DFT results

PBEsol+SOC run on CrWMo2Pt8 in I4/mmm (remark: doubtful: it includes the strain energy of another functional's geometry) finished: energy of mixing from WMoPt4 and CrMoPt4 in the P4/mmm structure = -5.907 meV/atom
HISS run on CaMgRh2O2 in Fmmm finished: density of states within about 0.4 eV of the Fermi level = 0.257 states/eV per atom
r2SCAN run on BaSr₃Al₈ in P3m1 finished: density of states within about 0.4 eV of the Fermi level = 0.459 states/eV per atom
r2SCAN run on silicon sesquioxide in P2₁/c finished: volume = 11.8 Å³ per atom